First-principles data

Formula & Symmetry & System & Method & Result \\
\hline
Ta$_2$AlC & P6$_3$/mmc & V_C–H complex, H next to 6 Ta & r2SCAN meta-GGA & minimum H-Ta distance 2.17 angstrom; d(H–V_C) with the vacancy at the nearest ideal C site 0.00 angstrom \\
Ta2C & P-3m1 & H trapped at a vacancy of Ta, H next to 3 Ta & r2SCAN meta-GGA & minimum H-Ta distance 2.02 angstrom; d(H–V_Ta) with the vacancy at the nearest ideal Ta site 1.52 angstrom \\